First-principles data

With r2SCAN ΔSCF, we obtain for a pair made of a S dopant on an O site and a Ga dopant on a Si site in alpha-quartz silicon(IV) oxide (No. 154) (charge +1, atom: Ga with 3 O at 1.75 to 2.06 Å and 1 S at 2.34 Å, part of the defect) (remark: such values missed their lab check, which had only other elements) a core-level Ga 2p binding-energy shift (relative to Ga on Si's site at charge -1) of 3.18 eV, an initial-state part of the Ga 2p shift (relative to Ga on Si's site at charge -1) of 3.63 eV and a final-state (screening) part of the Ga 2p shift (relative to Ga on Si's site at charge -1) of -0.45 eV.
With r2SCAN-D4//PBE0-D3(BJ), we obtain for the gas-phase reaction Y(NiPr2)3 → Y(NHiPr)(NiPr2)2 + propene (remark: not checked against measurements) a reaction enthalpy at 298 K of 80.3 kJ/mol.